First-principles data

Crystal & Space group & System & Functional & Remark & Result \\
\hline
LuSc3H4O4Se4 & Cm & - & r²SCAN & doubtful & directionally averaged hole effective mass (harmonic mean) 0.690 m_0 \\
intermetallic Mg5TiIr6 (001) & Immm & 19.5 Å thick film & HSE & - & density of states within about 0.2 eV of the Fermi energy 0.292 states/eV per atom \\
Ti5Si3 & P63/mcm & - & rVV10 & - & density of states within about 0.4 eV of the Fermi energy 0.724 states/eV per atom \\
intermetallic Co3Pd5Ni2 & P3m1 & Ag_Ni (site 1 of 2), 25% Ag-doped & r²SCAN & - & density of states within about 0.4 eV of the Fermi energy 1.023 states/eV per atom; spin polarization ratio near the Fermi energy -60.67 %; cell spin magnetic moment 16.86 μB; largest atomic spin magnetic moment 2.184 μB \\
yttrium aluminum oxide (YAlO3) & Pnma & W_Al, substituted fraction x = 1/8 & HSE & - & theoretical largest E_g near the Fermi energy 3.372 eV; theoretical energy separation between the highest filled and lowest empty states 2.801 eV; cell spin magnetic moment 3 μB \\
ordered In0.4Al0.6N & C2 & - & r²SCAN+D3(BJ) & - & V/N 12.1 Å^3/atom \\
Sc2Mn2Fe3CoC2 & Fmmm & - & GGA-PBEsol & - & K_0 203 GPa \\
intermetallic Y4GaAu3 & Cm & - & r²SCAN & - & K_0 82 GPa \\
titanium iridium germanide (Ti2IrGe2) & P4/mnc & (100) surface plane, 9.6 Å thick film & GGA-PBEsol & - & γ_surf 1.73 J/m² \\
yttrium carbide (YC) & C2/m & (010) surface plane, 5.2 Å thick film & HSE & - & vacuum work function 3.13 eV \\
intermetallic Sc2Pd2Ga & Immm & - & SevenNet-0 (machine-learned potential) & - & VRH shear modulus G 17.53 GPa; modulus of elasticity (Hill average) 49.78 GPa; ν_VRH 0.419; polycrystalline longitudinal sound velocity 4.350 km/s; v_t (polycrystal) 1.620 km/s; θ_D from the mean sound velocity 206.9 K \\
lanthanum yttrium selenide (La4YSe5) & I4/m & (001) surface plane, 9.0 Å thick film & GGA-PBEsol & doubtful & density of states within about 0.2 eV of the Fermi energy 0.513 states/eV per atom \\
Na3TeH & P63/mmc & As_Te, substituted fraction x = 1/6 & M05-2X & doubtful: the run may have ended in a false, metastable or unconverged electronic or spin state & theoretical largest E_g near the Fermi energy 2.619 eV; theoretical energy separation between the highest filled and lowest empty states 0.000 eV \\
Fe4Co3 & I4/mmm & (100) surface, 7.0 Å film & r²SCAN & - & vacuum work function 3.87 eV \\
ZnCr2GeO6 & R3 & Sn substituting for Ge, 1 in 4 & GGA-PBEsol & - & cell spin magnetic moment 24 μB; largest atomic spin magnetic moment 2.542 μB \\
HfV2MoO6 & R3 & Ti substituting for V (site 1 of 2), 1 in 8 & r²SCAN & doubtful & substitution energy -6.39 eV \\
Sc4AsSe4 (110) & I4/m & 6.0 Å thick film & GAM & - & vacuum work function 3.78 eV \\
Zr3Se4Te2 & - & 2D form & TASK & - & valence band maximum below the vacuum level 5.33 eV \\
intermetallic Co2Ni2CuRu2 & Pm & - & HSE & - & magnetic moment per atom 1.17 Bohr magnetons per atom \\
rubidium calcium bromide (Rb2CaBr4) & C2/m & (010) surface plane, 10.8 Å thick film & r²SCAN & - & valence band maximum below the vacuum level 6.13 eV \\
Sc5ZrN6 & C2/m & (010) surface, 14.3 Å film & HSE & - & vacuum work function 1.99 eV \\
Ag2IrF6 & P-31m & - & r²SCAN+rVV10 & - & density of states within about 0.4 eV of the Fermi energy 0.486 states/eV per atom; spin polarization ratio near the Fermi energy -73.02 %; largest atomic spin magnetic moment 0.531 μB \\
Ti2InGa & P4/mmm & neutral In vacancy, 32-atom cell, from the pure elements & BEEF-vdW & doubtful: it includes the strain energy of another functional's geometry & defect formation energy 1.59 eV \\
Zr2SO3I4 & P1 & - & rev-vdW-DF2 & doubtful: it relaxed to a cell whose proportions differ from the given one's by over 8% & heat of formation -1.54 eV per atom \\
intermetallic Ca2Pd2Cu & - & film with its surfaces parallel to the (100) planes, thickness t ≈ 7 Å (ordered-cell indices), Sr substitution at the outermost Ca sites & GGA-PBEsol & - & theoretical electronic band gap 0.00 eV \\
Sn2GeSSe5 & Cm & - & rev-vdW-DF2 & - & VRH shear modulus G 18.55 GPa; modulus of elasticity (Hill average) 46.99 GPa; largest normal-mode wavenumber at the simulation cell's Brillouin-zone center 285.9 cm^-1; mixing energy relative to Sn3SSe5 and Ge3SSe5 in the P31m structure 11.38 meV/atom; ν_VRH 0.267 \\
FrCsKNbO4 & I-4 & - & GGA-PBEsol & - & largest normal-mode wavenumber at the simulation cell's Brillouin-zone center 796.4 cm^-1 \\
LiGaSeS & I212121 & - & mBJ & - & conduction-band effective mass 0.43 m_0 \\
calcium gallium germanide (Ca3Ga2Ge4) & C2/m & - & r²SCAN+SOC & - & density of states within about 0.2 eV of the Fermi energy 0.100 states/eV per atom \\
niobium gold zinc carbide (Nb4AuZnC2) & P-6m2 & neutral C_Zn, 32-site supercell, all Δμ = 0 relative to the elemental phases & PET-MAD-S 1.6 (machine-learned potential) & - & defect formation energy 2.64 eV \\
nickel selenide (Ni2Se3) & R-3c & (0001) surface plane, 10.4 Å thick film & GGA-PBEsol & - & γ_surf 0.23 J/m² \\
nickel platinum germanide (NiPt3Ge2) & Pmc21 & - & r²SCAN & - & θ_D from the mean sound velocity 215.0 K \\